Computed values

crystal  system  method  remark  log10 θ_mol,eq (fractional, non-reactive) at 250 °C
dried amorphous SiO2 surface exposing strained Si sites (free OH density 1.4 nm⁻²)  SnCl4 adsorbed, at a gas pressure of 10 Pa, in a 1.45 nm² simulation cell  transition-state theory on rev-vdW-DF2//r2SCAN+rVV10  not checked against measurements; one patch of a glass that a learned potential made; the slab has a lower form  -7.2